Computed values

When a surface Si atom (bonded to 3 Si, and to Br of the adsorbate; 0.3 Å below the adsorbate-free surface's top heavy atom) beside reacted HBr (split into Br (on Si) and H (on Si)) on bare (100)-oriented silicon surface with asymmetric dimers in a primitive (2×2) pattern (coverage 0.85 per nm²) is calculated with r²SCAN+rVV10 (remark: other products may be lower), the shortest bond length Si-Si is 2.36 Å, the longest bond length Si-Si is 2.41 Å and the bond length Si-Br (to the adsorbate) is 2.25 Å.